DFT results

- AlTa2O6 (P42/mnm): r2SCAN K_0 259 GPa
- Co4Cu3BiO12 (Im-3): Boltzmann equation in r²SCAN+U+rVV10 (remark: without scattering by spins) phonon thermal conductivity at 300 K in the direction of poorest heat conduction, from r2SCAN+U with van der Waals interactions 8.49 W m⁻¹ K⁻¹, κ_lat anisotropy ratio (max/min) at 300 K from BTE calculations using r2SCAN with a Hubbard U correction 1.00, Tr(κ_ph)/3 at 300 K from the phonon Boltzmann equation at the r2SCAN+U level 8.49 W m⁻¹ K⁻¹
- CuBa2O3 (Immm): Meep, on r²SCAN+rVV10 with the gap of HSE06 polarization extinction ratio (PER) of the wire grid at 248 nm 5.9 dB, WGP transmittance at 248 nm 72 %
- Th3LaSb4 (Cmmm): r²SCAN+rVV10 D_calc 8.40 g/cm^3, energy above the convex hull of competing phases 2 meV/atom, E_coh 5.47 eV atom⁻¹, density of states at the Fermi level 0.63 per eV per atom